Simulation summary

[r²SCAN] monoclinic Eu2 P3 Zn2 (C2/m, #12): ratio of absorption cross-section to particle volume for a small sphere suspended in water at wavelengths of 400 to 700 nm = 7.1 μm²/μm³, ratio of absorption cross-section to particle volume for a small sphere suspended in water at wavelengths of 700 to 1350 nm = 4.4 μm²/μm³
[r²SCAN] cubic Ag4 Ca1 Sn12 (Im-3, #204): ratio of absorption cross-section to particle volume for a small sphere suspended in water at wavelengths of 400 to 700 nm = 12 μm²/μm³, ratio of absorption cross-section to particle volume for a small sphere suspended in water at wavelengths of 700 to 1350 nm = 2.5 μm²/μm³
[r²SCAN] tetragonal B2 Be1 Mg2 Rh5 (P4/mbm, #127): ratio of absorption cross-section to particle volume for a small sphere suspended in water at wavelengths of 400 to 700 nm = 20 μm²/μm³, ratio of absorption cross-section to particle volume for a small sphere suspended in water at wavelengths of 700 to 1350 nm = 6.2 μm²/μm³
[r2SCAN+rVV10] orthorhombic B1 Te3 Y4 (Cmmm, #65): ratio of absorption cross-section to particle volume for a small sphere suspended in water at wavelengths of 400 to 700 nm = 13 μm²/μm³, ratio of absorption cross-section to particle volume for a small sphere suspended in water at wavelengths of 700 to 1350 nm = 8.3 μm²/μm³
[r²SCAN] orthorhombic Ge1 Ir2 Ni1 (Fmmm, #69): ratio of absorption cross-section to particle volume for a small sphere suspended in water at wavelengths of 400 to 700 nm = 10 μm²/μm³, ratio of absorption cross-section to particle volume for a small sphere suspended in water at wavelengths of 700 to 1350 nm = 3.1 μm²/μm³
[r²SCAN] trigonal Au2 Pt1 (P-3m1, #164): ratio of absorption cross-section to particle volume for a small sphere suspended in water at wavelengths of 400 to 700 nm = 21 μm²/μm³, ratio of absorption cross-section to particle volume for a small sphere suspended in water at wavelengths of 700 to 1350 nm = 4.1 μm²/μm³
[r²SCAN] trigonal Cu2 Zn3 (P-3m1, #164): ratio of absorption cross-section to particle volume for a small sphere suspended in water at wavelengths of 400 to 700 nm = 22 μm²/μm³, ratio of absorption cross-section to particle volume for a small sphere suspended in water at wavelengths of 700 to 1350 nm = 2.6 μm²/μm³
[r²SCAN] hexagonal In2 La1 Pt4 Y1 (P-6m2, #187): ratio of absorption cross-section to particle volume for a small sphere suspended in water at wavelengths of 400 to 700 nm = 23 μm²/μm³, ratio of absorption cross-section to particle volume for a small sphere suspended in water at wavelengths of 700 to 1350 nm = 5.7 μm²/μm³
[r²SCAN] monoclinic Ge1 La8 Zn2 (C2/m, #12): ratio of absorption cross-section to particle volume for a small sphere suspended in water at wavelengths of 400 to 700 nm = 16 μm²/μm³, ratio of absorption cross-section to particle volume for a small sphere suspended in water at wavelengths of 700 to 1350 nm = 3.8 μm²/μm³
[r²SCAN] tetragonal Ge1 Hf2 Nb1 (P4/mmm, #123): ratio of absorption cross-section to particle volume for a small sphere suspended in water at wavelengths of 400 to 700 nm = 12 μm²/μm³, ratio of absorption cross-section to particle volume for a small sphere suspended in water at wavelengths of 700 to 1350 nm = 5.0 μm²/μm³
[r²SCAN] ScNbC2 (P63/mmc): ratio of absorption cross-section to particle volume for a small sphere suspended in water at wavelengths of 400 to 700 nm = 20 μm²/μm³, ratio of absorption cross-section to particle volume for a small sphere suspended in water at wavelengths of 700 to 1350 nm = 5.1 μm²/μm³
[r²SCAN] orthorhombic Ni3 Pd1 Y4 (Pmm2, #25): ratio of absorption cross-section to particle volume for a small sphere suspended in water at wavelengths of 400 to 700 nm = 19 μm²/μm³, ratio of absorption cross-section to particle volume for a small sphere suspended in water at wavelengths of 700 to 1350 nm = 5.5 μm²/μm³